{"compound": "GaInAsSb", "space_group": "R3m, No. 160", "system": "+2.4% isotropic strain within the (0001) plane", "method": "MACE-MPA-0 (machine-learned potential)", "remark": "without LO-TO splitting", "top zone-centre optical mode [cm⁻¹]": 199}